* BaCu2P4 (Fddd): DFT (LDA) (remark: doubtful: the gap is so narrow that the bands may be crossed or inverted) calculated direct gap Eg,dir 0.546 eV